We ran PBE+D3(BJ) on cubic Cd₄O₃S [P-43m] and found that its bulk modulus is 90 GPa.

When the (11-20) surface of Ga5N2P2As [R3m] (3.6 Å film) is calculated with LDA, the mean distance to the nearest neighbour is 2.023 Å, the distance between the film's outermost nuclei is 2.815 Å and the shortest distance between two atoms is 1.830 Å.

When L10 GaTi is calculated with GGA-PBEsol, the density of states within about 0.2 eV of the Fermi level is 0.708 states/eV per atom and the mean Fermi velocity is 4.216 10⁵ m/s.

When the neutral indium vacancy (V_In) (site 1 of 3) in trigonal ordered In₀.₅Ga₀.₅As [P3m1] (vs. pure elements, 48 atoms/cell) is calculated with r²SCAN (remark: doubtful), the formation energy is 3.2 eV.

When an isolated sheet of orthorhombic diarsenic trioxide (As₂O₃) [Fdd2] (1 ML) is calculated with MACE-MPA-0 (machine-learned potential) (remark: doubtful: it includes the strain energy of another functional's geometry), the formation energy is -1.3 eV/atom.

We ran AM05 on rhombohedral BiNaSSe (11-20) [R3m] (8.2 Å slab) and found that its ionization potential is 4.6 eV.

We ran GGA-PBE on the (0 0 1) face of monoclinic yttrium orthoniobate (YNbO₄) [P2/c] (7.9 Å slab) and found that its ionization potential is 7.3 eV.

We ran SevenNet-0+D3(BJ) (machine-learned potential) on W2Mo2S7Se [P3m1] and found that its bulk modulus is 61 GPa.

When the (010) surface of TaW3Si8 [Cmmm] (3.9 Å film) is calculated with GGA-PBEsol, the density of states within about 0.2 eV of the Fermi level is 1.005 states/eV per atom.

We ran GGA-PBE on C [Fd-3m] and found that its highest zone-centre vibration of the computed cell is 1295 cm⁻¹.

When 2H-Si₀.₅Ge₀.₅ (10-10) (10.2 Å thick hydrogen-passivated film) is calculated with r²SCAN, the distance between the film's outermost nuclei other than H is 7.816 Å and the shortest distance between two atoms other than H is 2.386 Å.

We ran GGA-PBEsol on orthorhombic CoFe₂Mn (0 1 0) [Cmmm] (3.9 Å slab) (remark: doubtful) and found that its magnetic moment is 1.6 μB/atom.

We ran GGA-PBEsol on Sb substituting for Mg (9-fold site) in Li2Mg3As2Se [P4/mmm] (16.7% Sb) and found that its lattice constant a is 3.880 Å, its lattice constant c is 10.15 Å, its mean distance from the doped site to its 9 nearest neighbours is 2.817 Å and its change in volume per atom is 3.670 %.

When orthorhombic NbSe₈W₃ [Pmm2] is calculated with PET-OMat-S (machine-learned potential) (remark: doubtful: it includes the strain energy of another functional's geometry), the formation energy is -0.6 eV/atom.

When titanium-site magnesium (Mg_Ti) in rhombohedral C₄NbTa₂Ti [R3m] (1 of 4 replaced) is calculated with GGA-PBE, the lattice constant a is 3.154 Å, the lattice constant c is 30.81 Å, the mean distance from the doped site to its 6 nearest neighbours is 2.260 Å and the change in volume per atom is 0.648 %.

We ran LAK on an isolated sheet of Bi₂SSb₂SeTe₄ (remark: doubtful) and found that its ionization potential is 6.1 eV.

When Br substituting for Te in rock-salt LaTe [Fm-3m] (1 in 16) is calculated with r²SCAN, the density of states within about 0.4 eV of the Fermi level is 0.689 states/eV per atom.

We ran r²SCAN on a neutral Na vacancy in NaKCl2 [P4/mmm] (32-atom cell) and found that its net spin moment of the cell is 0.920 μB and its largest spin moment on one atom is 0.062 μB.

When D022 tantalum trialuminide (1 0 0) (7.7 Å slab) is calculated with RPBE, the density of states within about 0.2 eV of the Fermi level is 0.495 states/eV per atom.

We ran GGA-PBEsol on a sheet of InGa5Se6 and found that its mean in-plane Young's modulus of the sheet is 66.93 N/m.

We ran HSE06@PBE on germanium-site silicon (Si_Ge) in orthorhombic BaGeHgSe₄ [Ama2] (1 of 4 replaced) and found that its theoretical widest gap near the Fermi level is 2.201 eV and its theoretical gap between filled and empty levels is 2.201 eV. When undoped BaGeHgSe4 (orthorhombic, Ama2) is measured, the band gap is 2.49 eV.

When monoclinic ordered Hf₀.₅Zr₀.₅N (0 1 0) [C2/m] (8.0 Å slab) is calculated with GGA-PBE (remark: doubtful: it includes the strain energy of another functional's geometry), the surface energy is 2.8 J/m2.

We ran GGA-PBEsol on tetragonal ordered EuSe₀.₅S₀.₅ [P4/mmm] and found that its density is 6.907 g/cm³, its mean distance to the nearest neighbour is 2.921 Å, its mean distance from S to its 6 nearest neighbours is 2.922 Å and its mean distance from Se to its 6 nearest neighbours is 2.922 Å.

When triclinic C₂Li₂MgO₆ [P-1] is calculated with GGA-PBEsol, the lattice constant a is 4.696 Å, the lattice constant b is 4.697 Å, the lattice constant c is 5.899 Å, the density is 2.626 g/cm³, the mean distance to the nearest neighbour is 1.488 Å and the mean distance from Li to its 3 nearest neighbours is 1.968 Å.